Simulation summary

We ran rev-vdW-DF2 on Pd substituting for one Al atom in the top layer of Al/Sc-terminated Al₃Sc(111) and found that its height of Pd relative to the top atomic plane of the clean surface is -0.43 Å, its Pd displacement from the ideal lattice site is 0.43 Å, its Pd–Al nearest-neighbour distance is 2.68 Å, its Pd–Sc nearest-neighbour distance is 2.75 Å, its Bader net atomic charge Q(Pd) is -1.56 e and its max. host atom displacement is 0.09 Å.